1. Cu₆FeGeS₈ [F4̄3m]: GGA-PBEsol V/N 17.4 A^3/atom
2. Sn2Ge3Si3 [Cm]: GGA-PBEsol unit-cell parameter a 26.83 Å, length of lattice vector b 4.103 Å, c 7.108 Å, crystal density 4.600 g/cc, mean nearest-neighbor separation 2.440 Å, ∠(a, c) of the conventional cell 95.49 deg
3. WReS3Se [P3m1]: WC density of states within about 0.2 eV of the Fermi energy 0.406 states/eV per atom
4. fcc gold: GGA-PBE elastic tensor component C44 28.15 GPa [lab value: C44 42 GPa (fcc, 298 K)]
5. disilicon dinitride oxide (Si₂N₂O) [Imm2]: HSE06 hybrid DFT calculated lowest direct bandgap 6.225 eV
6. Zr₃O [P6₃22]: RPBE (remark: doubtful: it includes the strain energy of another functional's geometry) formation enthalpy -1.31 eV per atom
7. In₂Ga₅P₇ [R3m], +1.5% biaxial strain in (0001), no Poisson relaxation: GGA-PBE hole conductivity effective mass (directional harmonic mean) 0.183 mₑ, elastic strain energy 4.950 meV atom⁻¹, mean in-plane stress (negative in compression) 2.404 GPa
8. Ga₂AlBN₂As₂ [P3m1]: MACE-MPA-0 (machine-learned potential) elastic tensor component C44 32.74 GPa